crystal	system	theory	remark	result
amorphous Al₂O₃ surface bearing 7.2 OH groups per nm²	reaction O-H* + Ru(EtCp)2 → O-Ru(EtCp)* + EtCpH (Ru(EtCp)2 = bis(ethylcyclopentadienyl)ruthenium) at a full inhibitor layer of (dimethylamino)trimethylsilane (bound by SiMe3(NMe2) + H* → SiC3H9* + C2H7N; 2.7 per nm²), 1.11 nm² cell, gas at 10 Pa	transition-state theory on r2SCAN+rVV10	not checked against measurements; a higher saddle may lie on the way; from a constrained structure, not a true saddle; one patch of a glass that a learned potential made; the slab has a lower form; with estimated vibrations	log10(net TOF / s⁻¹) at 150 °C, without competing reactions -36.0; log10(net TOF / s⁻¹) at 250 °C, without competing reactions -29.6; log10(net TOF / s⁻¹) at 350 °C, without competing reactions -25.2
clean (0001) surface of ruthenium	reaction [C6H13S]* + Hf(NMe2)4 → NMe2* + [C6H13S]Hf(NMe2)3 (Hf(NMe2)4 = tetrakis(dimethylamido)hafnium) at a full inhibitor layer of hexanethiol (bound by HexSH → C6H13S* + ½ H2; 5.7 per nm²), 1.57 nm² cell, gas at 10 Pa	transition-state theory on optB88-vdW//r2SCAN+rVV10	not checked against measurements; from a constrained structure, not a true saddle; the final products' energy is unknown; with estimated vibrations	log10(net TOF / s⁻¹) at 150 °C, without competing reactions -90.3; log10(net TOF / s⁻¹) at 250 °C, without competing reactions -74.3; log10(net TOF / s⁻¹) at 350 °C, without competing reactions -63.4
bare Pt(111)	reaction HfCl4 → HfCl3* + Cl* at a full inhibitor layer of acetylacetone (enol) (bound by Hacac → C5H7O2* + ½ H2; 2.4 per nm²), less one molecule per cell,, 1.67 nm² cell, gas at 10 Pa	transition-state theory on optB88-vdW//r2SCAN+rVV10	not checked against measurements; from a constrained structure, not a true saddle; the product can fall back, so it assumes a further step that takes 1 s; with estimated vibrations	log10(net TOF / s⁻¹) at 150 °C, without competing reactions -3.9; log10(net TOF / s⁻¹) at 250 °C, without competing reactions -2.9; log10(net TOF / s⁻¹) at 350 °C, without competing reactions -2.4
clean (110) surface of molybdenum	reaction Mo(PhEt)2 → C16H19Mo* + H* (by C-H scission; Mo(PhEt)2 = bis(ethylbenzene)molybdenum) at a full inhibitor layer of butanethiol (bound by BuSH → C4H9S* + ½ H2; 5.9 per nm²), less one molecule per cell,, 1.54 nm² cell, gas at 10 Pa	transition-state theory on rev-vdW-DF2//r2SCAN+rVV10	not checked against measurements; a structure isn't fully relaxed; an unconfirmed saddle; assumes that the H is carried off; with estimated vibrations	log10(net TOF / s⁻¹) at 150 °C, without competing reactions -16.0; log10(net TOF / s⁻¹) at 250 °C, without competing reactions -13.3; log10(net TOF / s⁻¹) at 350 °C, without competing reactions -11.5
amorphous HfO₂ surface bearing 6.7 OH groups per nm²	reaction O-H* + HfCl4 → O-HfCl3* + HCl at a full inhibitor layer of pyrrole (bound by pyrrole + OH* → C4H4N* + H2O; 3.3 per nm²), 1.19 nm² cell, gas at 10 Pa	transition-state theory on optB88-vdW//r2SCAN+rVV10	not checked against measurements; from a constrained structure, not a true saddle; one patch of a glass that a learned potential made; the true top may be higher; with estimated vibrations	log10(net TOF / s⁻¹) at 150 °C, without competing reactions -2.4; log10(net TOF / s⁻¹) at 250 °C, without competing reactions -2.2; log10(net TOF / s⁻¹) at 350 °C, without competing reactions -2.0
amorphous Si₃N₄ slab with NH₂ and NH densities of 4.3 and 4.3 nm⁻² bearing the N-MoO₂Br* species left when MoO₂Br₂ reacts with N-H* and gives off HBr	reaction MoO2Br* + H2 → MoHOBr(OH)*, 1.16 nm² cell, gas at 10 Pa	transition-state theory on HSE06-D3(BJ)//r2SCAN+rVV10	not checked against measurements; a lower path may exist; its edge-sharing tetrahedra may be unusually reactive; one patch of a glass that a learned potential made; the precursor's own reaction is doubtful; the product can fall back, so it assumes a further step that takes 1 s; the slab has a lower form; with estimated vibrations	log10(net TOF / s⁻¹) at 150 °C, without competing reactions -22.2; log10(net TOF / s⁻¹) at 250 °C, without competing reactions -18.7; log10(net TOF / s⁻¹) at 350 °C, without competing reactions -17.6; log10(net TOF / s⁻¹) at 450 °C, without competing reactions -16.8
bare Cu(111)	reaction Hf(NEtMe)4 → C12H31HfN4* + H* (by C-H scission; Hf(NEtMe)4 = tetrakis(ethylmethylamido)hafnium) at a full inhibitor layer of acetylacetone (enol) (bound by Hacac → C5H7O2* + ½ H2; 2.7 per nm²), 1.48 nm² cell, gas at 10 Pa	transition-state theory on rev-vdW-DF2//r2SCAN+rVV10	not checked against measurements; a product has no bond to the surface, and might desorb; assumes that the H is carried off; the inhibitors move aside, over an unknown barrier; with estimated vibrations	log10(net TOF / s⁻¹) at 150 °C, without competing reactions -11.1; log10(net TOF / s⁻¹) at 250 °C, without competing reactions -9.8; log10(net TOF / s⁻¹) at 350 °C, without competing reactions -8.9
clean (110) surface of tungsten	reaction [C4H10O3P]H* + Mo(NtBu)2(NMe2)2 → [C4H10O3P]Mo(NtBu)2(NMe2)* + HNMe2 (Mo(NtBu)2(NMe2)2 = bis(tert-butylimido)bis(dimethylamido)molybdenum) at a full inhibitor layer of butylphosphonic acid (bound by BuPO3H2 → PC4H10O3* + ½ H2; 5.4 per nm²), less one molecule per cell,, 1.48 nm² cell, gas at 10 Pa	transition-state theory on optB88-vdW//r2SCAN+rVV10	not checked against measurements; a product has no bond to the surface, and might desorb; from a constrained structure, not a true saddle; other bonds change too; the reference layer relaxed to a lower form; the top may be a constrained point on the way into the layer; with estimated vibrations	log10(net TOF / s⁻¹) at 150 °C, without competing reactions -4.1; log10(net TOF / s⁻¹) at 250 °C, without competing reactions -4.6; log10(net TOF / s⁻¹) at 350 °C, without competing reactions -4.9